DFT results

formula	space group	system	theory	result
rhombohedral cadmium zinc telluride CdZnTe2	R3m	+3.38% shear deformation between [1-100] and [11-20]	bond-order (force field)	energy difference ΔE with respect to the unstrained lattice 1.765 meV atom⁻¹; shear stress σs 0.548 GPa
orthorhombic rubidium potassium sulfide RbKS3	Cmc2_1	uniaxially strained by +3% along [001]	PET-OMat-S (machine-learned potential)	energy difference ΔE with respect to the unstrained lattice 0.994 meV atom⁻¹; uniaxial stress σ (positive in tension) 0.332 GPa